Formula	Symmetry	Case	Functional	Remark	Result	experimental value
CdZn3Se2Te2	Pm	(001) plane strained biaxially by +2.4%, remaining dimensions unchanged	BLYP+D3	-	calculated band gap Eg 0.52 eV	-
In2PAs	Cm	-	PBE	-	average volume per atom 28.0 Å³/atom	-
Pb2HfTiO6	Pmm2	+1.5% uniaxial strain along [010], other dimensions held	PBE	-	⟨dNN⟩ 2.060 Å; minimum first-shell coordination distance d_min of Ti 1.760 Å; longest Ti–neighbour distance in the first coordination sphere 2.060 Å	-
chalcopyrite MgSiN2	I-42d	-	PBE	-	average volume per atom 10.8 Å³/atom	-
BaPbTi2O6	P4/mmm	-	PBEsol	doubtful	hole effective mass (harmonic mean over directions) 0.837 m0	-
rutile TiO2	-	+3% shear deformation between [100] and [001]	GLLB-SC	-	calculated min. direct gap 3.799 eV	unstrained TiO2 (rutile, P42/mnm): smallest direct gap = 3.2 eV
Y3TaO7	C2221	-	r2SCAN	-	CBM effective mass 1.18 m0	-
Hf2SiN4	I-42d	ε_biax = +1.2% in the (001) plane	MACE-MPA-0+D3(BJ) (machine-learned potential)	-	energy difference ΔE with respect to the unstrained lattice 3.806 meV atom⁻¹; ⟨σ∥⟩ (tension positive) 4.210 GPa	-
NbTaN2	P-6m2	-	MACE-MPA-0 (machine-learned potential)	-	formation energy -1.09 eV atom⁻¹	-
Mg2Zn3S4Se	R3m	-	r2SCAN	-	average volume per atom 21.4 Å³/atom	-
InAu3	Fm-3m	-	PET-MAD-S 1.6 (machine-learned potential)	-	formation energy -0.08 eV atom⁻¹	-
PtPdSi2	Pmc21	+3% biaxial strain in the (001) plane	PET-OMat-S (machine-learned potential)	-	energy difference ΔE with respect to the unstrained lattice 16.37 meV atom⁻¹; ⟨σ∥⟩ (tension positive) 5.434 GPa	-